DFT results

crystal	space group	case	method	remark	result	experimental value
C3 Ca2	C2/m	-	the learned potential PET-MAD, at its own relaxed structure and not DFT's	-	volume in a learned potential, at its own relaxed structure 14.60 Å³ per atom; formation energy in a learned potential, at its own relaxed structures -0.277 eV per atom; energy above rivals in a learned potential, at its own relaxed structures -137 meV per atom	-
MnS2	I-42d	-	r2SCAN+rVV10	-	density 3.10 g/cm³; energy above competing phases 409 meV/atom; cohesive energy 3.60 eV/atom; states at Fermi level 0.39 per eV per atom	MnS2 (hauerite, Pa-3): density = 3.46 g/cm³ (specific gravity)
Cs2 F6 Ni1	Fm-3m	-	hybrid DFT (HSE06)	-	volume 20.5 Å³ per atom	-
B1 Fe1 Mg2 O5	Pbam	-	r2SCAN+U	-	shear modulus 89 GPa; Young's modulus 228 GPa	-
PdTe2	P-3m1	-	DFT (r2SCAN)	-	magnetic moment 0.00 μB per atom	-
Cu5NbO4	P4/n	no spin	DFT (r2SCAN)	-	volume 13.2 Å³ per atom	-
Ge1 O4 Tc1	I4₁md	(301) slab	DFT (r2SCAN)	may be polar	surface energy 1.35 J/m²	-
Al2 Fe1 Pd1	Fm-3m	-	DFT (r2SCAN)	-	largest atomic moment 1.91 μB; magnetisation 0.00 T; size of the spin polarisation at Fermi level 0.00 %; lead of parallel spins over the best other order -111 meV per magnetic atom	-